DFT results

## the fourth transition state in the aqueous cleavage of the Si-C bond of Si(OH)F2-CH3 (a cluster model of a low-k organosilicate) by HF2⁻, 3 further explicit waters, etchant at 1 mol/L, associative path; at this point: Si-C breaks and H transfer
ωB97M-V/SMD//B3LYP-D4 results
bond order (Wiberg) of the Si–C linkage to the departing fragment: 0.37
q_IAO(central Si): 1.97 e
intrinsic atomic orbital (IAO) charge of the departing carbon: -0.91 e

## gas-phase ion-pair formation e⁻ + SnCpMe3 → SnMe3⁺ + Cp⁻ + e⁻
ωB97M-V//ωB97X-D3(BJ) results
remark: not checked against measurements
thermodynamic energy threshold E_thr at 0 K: 6.96 eV

## an adlayer of NO on Si-terminated CoSi2(111), 1.12 nm² cell
r2SCAN+rVV10//rev-vdW-DF2 results
remark: not checked against measurements
mean energy of adsorption per adsorbed species at 0.9 nm⁻² (more negative = stronger binding, zero = unbound): -1.70 eV

## dried amorphous SiO2, with strained, exposed Si and 1.4 free OH per nm², band of the Si-O stretch of OH bonded to Si (mixed with the motion of the slab's own bonds; one mode per cell) at the reacting site before the step O-H* + HfCl4 → O-HfCl3* + HCl, 1.5 nm² cell
GGA-PBEsol results
remark: not checked against measurements; one small patch, and a learned potential made the glass
IR intensity per cell with the field normal to the surface: 20 km/mol